DFT results

With r²SCAN, we obtain for YAgAu2 (space group Pmmn) a nearest neighbours (Ag–Au) of 2.90 Å and a nearest neighbours (Y–Au) of 2.98 Å.

With r²SCAN, we obtain for orthorhombic AgGa5 (space group Cmmm) a volume of 17.6 Å³ per atom.

Calculations on rhombohedral Cr2GaMnTe6 (space group R3) with r2SCAN+rVV10 yield a shear modulus of 23.7 GPa, a Young's modulus of 62.6 GPa, a Poisson ratio of 0.32, a density of 6.34 g/cm³, a hydrostatic bulk modulus of 58.8 GPa and a universal anisotropy index of 0.11.

Calculations on MgMn4O8 (space group R-3m) with r2SCAN+U yield an electron density of states mass of 12 m_e, an effective density of conduction states at 300 K of 9.8e+20 per cm³, a distance to the next conduction band of its spin of 0.01 eV, a hole mass of 1.9 m_e, a hole density of states mass of 6.3 m_e and an effective density of valence states at 300 K of 4e+20 per cm³.

With r2SCAN+rVV10, we obtain for tetragonal Cl5Rb3Zn (space group I4/mcm) an electron mass (in the ab plane) of 0.47 m_e and an electron mass (along c) of 0.43 m_e.

Calculations on tetragonal Al4RhRu3 (space group P4/mmm) with r²SCAN yield a reflectance (450 nm) of 39 %, a reflectance (550 nm) of 34 %, a reflectance (633 nm) of 43 % and a reflectance (650 nm) of 48 %.

With r2SCAN+U+rVV10, we obtain for TlMnCl4 (space group Cccm) a volume of 36.3 Å³ per atom.

With r²SCAN, we obtain for rhombohedral Ga4NiRh2Y (space group R-3m) a field gradient Vzz (Y) of 2.59 ×10²¹ V/m² and a field gradient's asymmetry (Y) of 0.00.

Calculations on BaCa2Ti2H14 (space group I4/mmm) with r2SCAN shifted to the HSE06 gap yield a theoretical onset above band gap of 1.00 eV, an onset of direct absorption at 10 per μm of 3.30 eV, a direct absorption at 589 nm of 0.00 per μm and an efficiency of an ideal solar cell 0.5 μm thick by direct absorption of 1.5 %.

Calculations on La2Ir2Si2B (space group C2/m) with r²SCAN yield a plasma frequency of 2.56 eV, a rms Fermi velocity of 3.73 ×10⁵ m/s, a resistivity times mean free path of 30.8 ×10⁻¹⁶ Ω m², a lowest plasma frequency of 1.69 eV, a highest plasma frequency of 3.13 eV and a resistivity times mean free path along best axis of 20.4 ×10⁻¹⁶ Ω m².

Calculations on monoclinic Ni2SeTaTe2 (space group P21/m) with r2SCAN+rVV10 yield a states at Fermi level with spin-orbit coupling of 0.36 per eV per atom.

With r²SCAN, we obtain for YZr2In (space group Cmcm) a shear modulus of 29.6 GPa, a Young's modulus of 77.8 GPa, a Poisson ratio of 0.31, a density of 6.16 g/cm³, a hydrostatic bulk modulus of 69.0 GPa and a universal anisotropy index of 3.8.

Calculations on rhombohedral AuPd3Sb6Te2 (space group R-3) with r²SCAN yield a colour CIELAB (L*) of 82, a colour CIELAB (a*) of 0.00, a colour CIELAB (b*) of 1 and a colour CIELAB (C*) of 1.

Calculations on rhombohedral B2CaPt7Sr2 (space group R-3m) with r²SCAN yield a states at the Fermi level per eV per atom of its element (Sr 4d) of 0.16, a states at the Fermi level per eV per atom of its element (Ca 3d) of 0.071, a states at the Fermi level per eV per atom of its element (Pt 5d) of 0.11 and a states at the Fermi level per eV per atom of its element (B 2p) of 0.15.

With r²SCAN, we obtain for tetragonal AgFPbS (space group P4/nmm) an electron density of states mass of 0.92 m_e, an effective density of conduction states at 300 K of 2.2e+19 per cm³, a distance to the next conduction band of 0.72 eV, a hole mass of 0.87 m_e, a hole density of states mass of 4.2 m_e and an effective density of valence states at 300 K of 2.2e+20 per cm³.

With r²SCAN, we obtain for rhombohedral Co3Ni3Se8 (space group R-3m) a mean Bader basin volume (Ni) of 12.8 Å³, a mean Bader basin volume (Co) of 10.2 Å³ and a mean Bader basin volume (Se) of 21.2 Å³.

Calculations on SrLuCuTe3 (space group Cmcm) with r2SCAN+rVV10 shifted to the HSE06 gap yield a refractive index at long wavelengths of 2.86, an electronic permittivity of 8.20, a refractive index at 589 nm of 3.25, a birefringence at long wavelengths of 0.073, a birefringence at 589 nm of 0.030 and an onset of direct absorption at 1 per μm of 1.99 eV.

With r²SCAN, we obtain for orthorhombic Ag2F7Hg2Rb (space group Immm) an electrons per atom (filled shells, F 2p) of 5.7 and a band centre from the valence band top (filled shells, F 2p) of -3.76 eV.

Calculations on orthorhombic KNiTe3U (space group Cmcm) with r2SCAN+rVV10 yield a quadrupole coupling size (Ni) of 19.3 MHz and a highest NQR line (Ni) of 10.5 MHz.

With r²SCAN, we obtain for tetragonal InNb4Ta3 (space group P4/mmm) a states at the Fermi level per eV per atom of its element (Ta 5d) of 0.86, a states at the Fermi level per eV per atom of its element (Nb 4d) of 1.03, a states at the Fermi level per eV per atom of its element (In 5s) of 0.079 and a states at the Fermi level per eV per atom of its element (In 5p) of 0.39.

With r²SCAN, we obtain for tetragonal Al2NiV (space group P4/mmm) a unscreened plasma energy of free electrons of 3.22 eV, a lowest plasmon of 17.90 eV, a sunlight absorbed by an opaque piece of 43 %, a daylight through a 10 nm film of 17 %, a width of hyperbolic range of 0.00 eV and a mean interband ε2 from 800 to 2500 nm of 28.

Calculations on tetragonal AlBa5Zn4 (space group P4/mmm) with r²SCAN yield a permittivity at 633 nm (ε1) of -4.5 and a permittivity at 633 nm (ε2) of 14.

With r²SCAN, we obtain for orthorhombic AgGa3Mg2 (space group Pmm2) a plasma frequency of 7.52 eV, a rms Fermi velocity of 11.4 ×10⁵ m/s, a resistivity times mean free path of 10.7 ×10⁻¹⁶ Ω m², a lowest plasma frequency of 5.69 eV, a highest plasma frequency of 9.14 eV and a resistivity times mean free path along best axis of 7.98 ×10⁻¹⁶ Ω m².

Calculations on tetragonal C8H8Cl2CoN4 (space group I4122) with r2SCAN+rVV10 yield a bulk modulus of 22 GPa.